Computed values

With r2SCAN+rVV10 on rescaled rev-vdW-DF2 geometries, we obtain for a single tungsten atom in place of N in the top plane of the TiN (100) surface (relaxed W position: off-site) (remark: the same calculation in rev-vdW-DF2 missed its lab check on pure metals) a substitution energy (W taken from solid W, N returned to gaseous NH3 minus 3/2 H2) of 6.10 eV and a segregation energy (from the like site 4.3 Å deep, negative if this site is favored) of -5.46 eV.
With rev-vdW-DF2, we obtain for the Zr_Al defect 4.1 Å beneath the Al/Co-terminated (110) surface of CoAl (remark: this method missed its lab check on pure metals) a substitution energy (Zr taken from solid Zr, Al returned to solid Al) of 0.86 eV.
With BEEF-vdW on rescaled rev-vdW-DF2 geometries, we obtain for substitutional Hf at a lattice site 4.0 Å below the ferromagnetic Ni(111) surface (remark: the same calculation in rev-vdW-DF2 missed its lab check on pure metals) a substitution energy (Hf taken from solid Hf, Ni returned to ferromagnetic solid Ni) of -1.15 eV.
Calculations on zinc in place of an tantalum atom in amorphous Ta4N (avg. over sites) with PBEsol on r2SCAN geometries (remark: not checked against measurements; a learned potential made the glass) yield a substitution energy (against bulk Zn and bulk Ta) of 0.93 eV.
With RPBE on rescaled rev-vdW-DF2 geometries, we obtain for hafnium replacing one tantalum atom 3.7 Å below the nitrogen-terminated (10-11) face of ε-phase TaN (remark: the same calculation in rev-vdW-DF2 missed its lab check on pure metals) a substitution energy (Hf taken from solid Hf, Ta returned to solid Ta) of -1.21 eV.
With r2SCAN+rVV10 on rescaled rev-vdW-DF2 geometries, we obtain for the S_Ni defect 0.1 Å beneath the Ni/Si-terminated (010) surface of NiSi (indexed with b < a < c, S off-site after relaxation) (remark: the same calculation in rev-vdW-DF2 missed its lab check on pure metals; metastable, as the impurity lies lower away from the site) a substitution energy (S taken from gaseous H2S minus H2, Ni returned to ferromagnetic solid Ni) of -0.51 eV and a segregation energy (from the like site 5.0 Å deep, negative if this site is favored) of -4.06 eV.
With DFT-r2SCAN, we obtain for Y on Zr's site in amorphous ZrB2 (mean over sites) (remark: not checked against measurements; a learned potential made the glass) a substitution energy (against bulk Y and bulk Zr) of 0.78 eV.
With BEEF-vdW on rescaled rev-vdW-DF2 geometries, we obtain for H in place of one Co atom 4.0 Å below the ferromagnetic Co(0001) surface (H sits at the side of the vacancy, whose formation is included) (remark: the same calculation in rev-vdW-DF2 missed its lab check on pure metals) a substitution energy (H taken from gaseous ½ H2, Co returned to ferromagnetic solid Co) of 2.01 eV.
With RPBE on r2SCAN geometries, we obtain for lithium in place of an zirconium atom in amorphous Ni50Zr50 (avg. over sites) (remark: not checked against measurements; a learned potential made the glass; only 2 sites gave a value) a substitution energy (against bulk Li and bulk Zr) of 0.66 eV.
Calculations on sodium in place of an ruthenium atom in amorphous Ru50Zr50 (avg. over sites) with DFT-r2SCAN (remark: not checked against measurements; a learned potential made the glass) yield a substitution energy (against bulk Na and bulk Ru) of 2.49 eV.
Calculations on beryllium in place of an tungsten atom in amorphous Ta40W35Si25 (avg. over sites) with RPBE on r2SCAN geometries (remark: not checked against measurements; a learned potential made the glass; only 2 sites gave a value) yield a substitution energy (against bulk Be and bulk W) of 0.15 eV.
With r2SCAN+rVV10 on rescaled rev-vdW-DF2 geometries, we obtain for H in place of one Si atom 2.8 Å below the Si/Ti-terminated C54-TiSi2(131) surface (axes a < b < c, H sits at the side of the vacancy, whose formation is included) (remark: the same calculation in rev-vdW-DF2 missed its lab check on pure metals; metastable, as a structure with a displaced host atom lies lower) a substitution energy (H taken from gaseous ½ H2, Si returned to solid Si) of 2.05 eV and a segregation energy (from the like site 4.6 Å deep, negative if this site is favored) of -0.13 eV.
With r2SCAN+rVV10 on rescaled rev-vdW-DF2 geometries, we obtain for Ta substituting for one Si atom in the top layer of the Co/Si-terminated CoSi2(110) surface (remark: the same calculation in rev-vdW-DF2 missed its lab check on pure metals) a substitution energy (Ta taken from solid Ta, Si returned to solid Si) of 1.08 eV and a segregation energy (from the like site 3.8 Å deep, negative if this site is favored) of 0.46 eV.
Calculations on zinc in place of an tantalum atom in amorphous Ni50Ta50 (avg. over sites) with PBEsol on r2SCAN geometries (remark: not checked against measurements; a learned potential made the glass; only 2 sites gave a value) yield a substitution energy (against bulk Zn and bulk Ta) of -0.11 eV.
With r2SCAN+rVV10 on rescaled rev-vdW-DF2 geometries, we obtain for Si-terminated ZrSi2(021) with one Zr atom 4.6 Å below the surface replaced by Rh (b > a > c) (remark: the same calculation in rev-vdW-DF2 missed its lab check on pure metals) a substitution energy (Rh taken from solid Rh, Zr returned to solid Zr) of 2.63 eV.
Calculations on S-doped Ti(0001) (one substitutional dopant, site 4.5 Å below the surface) with r2SCAN+rVV10 on rescaled rev-vdW-DF2 geometries (remark: the same calculation in rev-vdW-DF2 missed its lab check on pure metals; magnetic, but relaxed without spin) yield a substitution energy (S taken from gaseous H2S minus H2, Ti returned to solid Ti) of -1.35 eV.
Calculations on the P_Si defect 0.7 Å beneath the Si/Ti-terminated (210) surface of TiSi (a > c > b) with RPBE on rescaled rev-vdW-DF2 geometries (remark: the same calculation in rev-vdW-DF2 missed its lab check on pure metals) yield a substitution energy (P taken from gaseous PH3 minus 3/2 H2, Si returned to solid Si) of -0.52 eV and a segregation energy (from the like site 5.0 Å deep, negative if this site is favored) of -0.23 eV.
Calculations on Ru/Si-terminated RuSi(110) (CsCl structure) with one Si atom at a depth of 4.2 Å replaced by Rh with BEEF-vdW on rescaled rev-vdW-DF2 geometries (remark: the same calculation in rev-vdW-DF2 missed its lab check on pure metals) yield a substitution energy (Rh taken from solid Rh, Si returned to solid Si) of 2.15 eV.
With RPBE on r2SCAN geometries, we obtain for hafnium in place of an tantalum atom in amorphous Ru37Ta37N26 (avg. over sites) (remark: not checked against measurements; a learned potential made the glass; only 2 sites gave a value) a substitution energy (against bulk Hf and bulk Ta) of -0.65 eV.
Calculations on substitutional H on one Al site 5.4 Å below the Al-terminated Al3Ti(110) surface (H against the vacancy wall, formation of the vacancy counted) with RPBE on rescaled rev-vdW-DF2 geometries (remark: the same calculation in rev-vdW-DF2 missed its lab check on pure metals) yield a substitution energy (H taken from gaseous ½ H2, Al returned to solid Al) of 2.22 eV.
With rev-vdW-DF2, we obtain for the Zn_Si defect 5.1 Å beneath the Si/Ti-terminated (0001) surface of Ti5Si3 (remark: this method missed its lab check on pure metals) a substitution energy (Zn taken from solid Zn, Si returned to solid Si) of 1.79 eV.
With RPBE on r2SCAN geometries, we obtain for hafnium in place of an tantalum atom in amorphous TaC (avg. over sites) (remark: not checked against measurements; a learned potential made the glass) a substitution energy (against bulk Hf and bulk Ta) of -0.52 eV.
Calculations on magnesium in place of an hafnium atom in amorphous Hf41Si11N48 (avg. over sites) with DFT-r2SCAN (remark: not checked against measurements; a learned potential made the glass) yield a substitution energy (against bulk Mg and bulk Hf) of 1.36 eV.
Calculations on germanium in place of an titanium atom in amorphous Ti47N33O20 (avg. over sites) with RPBE on r2SCAN geometries (remark: not checked against measurements; a learned potential made the glass) yield a substitution energy (against bulk Ge and bulk Ti) of 4.33 eV.
Calculations on platinum replacing one silicon atom 4.5 Å beneath the tetragonal MoSi2(110) surface terminated by molybdenum and silicon with rev-vdW-DF2 (remark: this method missed its lab check on pure metals) yield a substitution energy (Pt taken from solid Pt, Si returned to solid Si) of 2.23 eV.
With rev-vdW-DF2, we obtain for Nb in place of one Al atom 2.1 Å below the Al/Ni-terminated NiAl(110) surface (remark: this method missed its lab check on pure metals) a substitution energy (Nb taken from solid Nb, Al returned to solid Al) of 1.17 eV and a segregation energy (from the like site 4.2 Å deep, negative if this site is favored) of -0.33 eV.
Calculations on the (10-10) face of ruthenium with one palladium atom incorporated substitutionally in its first atomic layer with BEEF-vdW on rescaled rev-vdW-DF2 geometries (remark: the same calculation in rev-vdW-DF2 missed its lab check on pure metals) yield a substitution energy (Pd taken from solid Pd, Ru returned to solid Ru) of -0.39 eV and a segregation energy (from the like site 4.6 Å deep, negative if this site is favored) of -0.92 eV.
With BEEF-vdW on rescaled rev-vdW-DF2 geometries, we obtain for the H_Al defect 2.1 Å beneath the Al/Ru-terminated (110) surface of RuAl (H against the vacancy wall, formation of the vacancy counted) (remark: the same calculation in rev-vdW-DF2 missed its lab check on pure metals; metastable, as a structure with a displaced host atom lies over 1 eV lower) a substitution energy (H taken from gaseous ½ H2, Al returned to solid Al) of 3.81 eV and a segregation energy (from the like site 4.2 Å deep, negative if this site is favored) of -0.25 eV.
Calculations on Li on Mo's site in amorphous MoN (mean over sites) with RPBE on r2SCAN geometries (remark: not checked against measurements; a learned potential made the glass) yield a substitution energy (against bulk Li and bulk Mo) of -0.35 eV.
With PBEsol on r2SCAN geometries, we obtain for potassium in place of an tantalum atom in amorphous Ta40W35Si25 (avg. over sites) (remark: not checked against measurements; a learned potential made the glass; only 2 sites gave a value) a substitution energy (against bulk K and bulk Ta) of 5.63 eV.
Calculations on Rh substituting for one Ir atom 4.6 Å beneath the stepped Ir(211) surface with RPBE on rescaled rev-vdW-DF2 geometries (remark: the same calculation in rev-vdW-DF2 missed its lab check on pure metals) yield a substitution energy (Rh taken from solid Rh, Ir returned to solid Ir) of -0.07 eV.
Calculations on the RhAl(110) slab with one Pd atom substituted at the Rh site 4.3 Å below its Al/Rh-terminated surface with BEEF-vdW on rescaled rev-vdW-DF2 geometries (remark: the same calculation in rev-vdW-DF2 missed its lab check on pure metals) yield a substitution energy (Pd taken from solid Pd, Rh returned to solid Rh) of 0.66 eV.